zincblende silicon carbide, Ge substitutional on Si
functional: DD-RSH-CAM
distance from the Ge atom to its nearest neighbour, C (charge 0): 1.95 Å
displacement of the Ge atom from the lattice site (charge 0): 0.00 Å